Be2CdGe5As2Te2 [P-4m2] was studied in r2SCAN, where its magnetization M equals 0.0 μ_B/atom. Within learned potential, on a structure that it relaxed and DFT didn't, the (10-10) surface of zirconium tantalum aluminum carbide ZrTa2AlC2 [P63/mmc] (slab: large) is found to have a CO adsorption energy E_ads by machine-learned force field (MLFF-optimised geometry, not re-optimised with DFT) of -1.23 eV.